DFT results

[hybrid DFT (HSE06)] in-layer tungsten interstitial in freestanding single-layer 2H-WS2 biaxially stretched by 4% (remark: a charge is only barely stable; such values missed their lab check): ε(+/0) − E_v = 0.05 eV, donor ionization energy (+/0) = 1.33 eV, ε(+1/0) − E_vac = -5.84 eV